Calculated properties

Within DFT (r2SCAN), a water molecule taken up intact or as two OH groups by an amorphous oxide of indium, gallium and zinc in the atomic ratio 2:1:3 (at a site beside a void where it rests at charge 0 as two hydroxyls, with O bonded to Ga at 2.02 Å, In at 2.12 Å, and O bonded to Ga at 1.89 Å, Zn at 2.06 Å, In at 2.43 Å) (remark: a learned potential made the glass; not checked against measurements, and a related check on crystals missed; one site in one model) is found to have an energy of the dissociated state (two OH groups) relative to the molecular state of -0.44 eV. a free-standing (112)-oriented anatase TiO2 film (I41/amd, 3 cation layers thick) (uncovered surfaces) was studied in HSE06 on r2SCAN+rVV10 geometries (remark: not checked against measurements; these methods wrongly put other TiO2 phases below rutile), where its energy with the rutile-structured bulk (P42/mnm) taken as zero equals 417.1 meV per cation and its total energy of the uncleaved crystal relative to that of bulk rutile (space group P42/mnm) equals -91.7 meV per cation.